Calculated properties

1. La$_{2}$O$_{3}$ in non-crystalline form, reaction La-O + H2O → La-OH + H-O of one molecule with one La-O bond, minimum over the sampled bonds of this type: r2SCAN on r2SCAN+rVV10 geometries (remark: barely checked against measurements; a learned potential made the glass; probably about 0.2 eV too low, to judge by coupled cluster on molecules; the search is unsure in glasses with a metal; the molecule may have easier ways to react; the attacked bond doesn't fully break) barrier height ΔE‡ relative to the infinitely separated molecule and glass -1.21 eV
2. Si-rich hydrogenated amorphous silicon nitride (a-SiN:H, 13 at.% H, Si$_{52}$N$_{56}$H$_{16}$ supercell), reaction Si-Si + H2 → Si-H + H-Si of one molecule with one Si-Si bond, minimum over the sampled bonds of this type: r2SCAN+rVV10 (remark: barely checked against measurements; the glass is a bond-switching model; probably about 0.2 eV too low, to judge by coupled cluster on molecules) barrier height ΔE‡ relative to the infinitely separated molecule and glass 1.35 eV